DFT results

With scalar-relativistic r2SCAN, we obtain for an isolated Si⁰–Au⁰ atom pair (lowest electronic state found, positive if the Au end is positive) a dipole moment at R = 1.2 Å of -0.71 D, a dipole moment at R = 1.3 Å of -0.22 D, a dipole moment at R = 1.4 Å of 0.09 D, a dipole moment at R = 1.5 Å of 0.33 D, a dipole moment at R = 1.6 Å of 0.49 D and a dipole moment at R = 1.8 Å of 0.63 D. Calculations on (Zn, Hf)-codoped w-AlN with Zn on 8.33% and Hf on 8.33% of cation sites (stress-free, one quasi-random Al40Zn4Hf4N48 cell) with r2SCAN+rVV10 (remark: not checked against measurements) yield an a-axis lattice constant of 3.162 Å and a lattice constant c of 5.007 Å. Calculations on the reaction Si-C + NH3 → Si-NH2 + H-C of one molecule with one Si-C bond in silicon oxycarbide (amorphous, 9 at% C, 0 at% H, model formula Si42C10O64) (at one 1.89 Å bond picked as typical, with the attacked Si bonded to 2 O and 2 C, and the leaving C to 4 Si at angles of 84°, 103° and 112° to the bond) with PBE0-D3(BJ) on r2SCAN+rVV10 geometries (remark: not checked against measurements; the glass is a bond-switching model; other bonds change too) yield an E(pre-reaction complex) − E(empty glass) − E(free molecule) of 0.47 eV. With HSE06-D3(BJ)//r2SCAN+rVV10, we obtain for the reaction C6H4N3* + H2 → benzotriazole + H* at a full inhibitor layer of benzotriazole (bound by benzotriazole + OH* → C6H4N3* + H2O; 3.6 per nm²) on a-Al2O3 with a surface OH coverage of 7.2 per nm² (1.11 nm² cell) (remark: r2SCAN+rVV10 missed its lab check on layers' densities and losses; includes a surface proton's move; one patch of a glass that a learned potential made; other bonds change too; the slab has a lower form) an activation barrier relative to the adsorbed state of 1.58 eV. With transition-state theory on rev-vdW-DF2//r2SCAN+rVV10, we obtain for the reaction Hf(MeCp)2Me(OMe) → Hf(MeCp)2(OMe)* + Me* (Hf(MeCp)2Me(OMe) = methoxo(methyl)bis(methylcyclopentadienyl)hafnium) at a full inhibitor layer of trimethoxy(propyl)silane (bound by Si(nPr)(OMe)3 → SiC5H13O2* + CH2O* + ½ H2; 2.0 per nm²) on bare W(110) slab (1.48 nm² cell, gas at 10 Pa) (remark: not checked against measurements; an unconfirmed saddle; the inhibitors move aside, over an unknown barrier; with estimated vibrations) a decadic logarithm of the rate coefficient in s⁻¹ for reaction out of the adsorbed state at 250 °C of -8.6. With r2SCAN+rVV10, we obtain for Al/Ta co-substituted Pca2₁ Hf0.5Zr0.5O2 (Al on 12.5% of cation sites, Ta on 12.5% of cation sites) (stress-free, one quasi-random Hf12Zr12Al4Ta4O64 cell, single domain, axis 1 the long one and 3 along the polarization as counted from fluorite) (remark: not checked against measurements; uncertain, as one strain is very soft; functionals disagree widely) a piezoelectric strain constant d33 of -4.5 pm/V. With PBE0-D3(BJ)//ωB97X-D3(BJ), we obtain for the dissociative attachment process e + PdF2 → F⁻ + PdF in the gas phase (remark: not checked against measurements; a ground state's spin is unsure) a minimum energy thermochemically required for the reaction at 0 K of -0.15 eV. With LC-ωPBE-D3(BJ)/SMD//B3LYP-D4, we obtain for Si-C bond breaking by OH⁻ in the water-solvated Si(CH3)3-CH3 cluster model of a low-permittivity organosilicate (3 further explicit waters, etchant at 1 mol/L, direct path with no adduct) (remark: this method missed its lab check; B3LYP-D4 and ωB97M-V disagree, so the saddle may be misplaced) a Gibbs free energy barrier at 25 °C (largest rise from the reactants or any preceding minimum) of 191.2 kJ mol⁻¹ and a common logarithm of the transition-state theory (TST) rate per bond per second in 1 molar etchant at 25 °C of -20.7. Calculations on a Ga atom (bonded to 4 O at 1.79 to 1.98 Å) in amorphous gallium zinc oxide with an atomic Ga:Zn ratio of 5:1 (defect-free, quenched sample 1) with r2SCAN with semicore states (remark: such values missed their lab check; a learned potential made the glass) yield a ⁷¹Ga quadrupolar coupling constant C_Q of 29.0 MHz. Calculations on an ordered substitutional alloy with Be occupying 1/8 of the Al sites in AlN (P6_3mc) (wurtzite structure, neutral Al7BeN8 cell of symmetry P3m1, in tension along [0001], other stresses relaxed) with r²SCAN yield a relative change in volume ΔV/V0 under 1% tensile strain of 0.4 %, a relative change in volume ΔV/V0 under 2.5% tensile strain of 1.1 %, a relative change in volume ΔV/V0 under 5% tensile strain of 2.5 %, a relative change in volume ΔV/V0 under 7.5% tensile strain of 4.3 %, a relative change in volume ΔV/V0 under 8.8% tensile strain of 5.2 % and a relative change in volume ΔV/V0 under 10% tensile strain of 6.1 %. With r2SCAN+rVV10, we obtain for a polar orthorhombic Hf0.5Zr0.5O2(111) thin film (space group Pca2_1) with vanadium-terminated VN(111) top and bottom electrodes shorted together (6 cation planes thick, ordered alloy, rock-salt VN strained to fit the film, abrupt single-domain model, polarization counted from cubic fluorite) (remark: not checked against measurements) a minimum in-plane principal strain applied to the electrode to match the film (positive for tension) of -6.9 % and an upper principal value of the electrode's lattice-mismatch strain when fitted to the film (positive if stretched) of -4.4 %. With ωB97M-V//ωB97X-D3(BJ), we obtain for gaseous RuEt (name: ethylruthenium) (remark: not checked against measurements; a species has a lower, rearranged form) an ionization energy without geometry relaxation of 7.31 eV and an adiabatic ionization energy (AIE) including structural rearrangement of the cation of 6.53 eV.